Calculated properties

Calculations on Zr4NiCu intermetallic [No. 65] with PBEsol yield an atomic volume of 18 Å^3/atom. Calculations on GaInTe2S [No. 8] with r2SCAN+D3(BJ) yield an atomic volume of 29 Å^3/atom. With MS1, we obtain for the sodium silver zirconium selenide NaAg3ZrSe4 [No. 215] an atomic volume of 28 Å^3/atom. Calculations on SnGe3Pb6 [No. 119] with r2SCAN yield an atomic volume of 35 Å^3/atom. With rVV10, we obtain for CuC2N3 [No. 63] (+2% equibiaxial strain in (010)) (remark: doubtful: it relaxed to a cell whose proportions differ from the given one's by over 8%) an atomic volume of 14 Å^3/atom. Calculations on SnZn4SiO8 [No. 216] with PBEsol yield an atomic volume of 11 Å^3/atom. With PBEsol, we obtain for CuTa2CS2 [No. 156] an atomic volume of 14 Å^3/atom. Calculations on the copper silicide Cu4Si [No. 87] (+2.25% uniaxial strain parallel to [001]) with HISS yield an atomic volume of 12 Å^3/atom.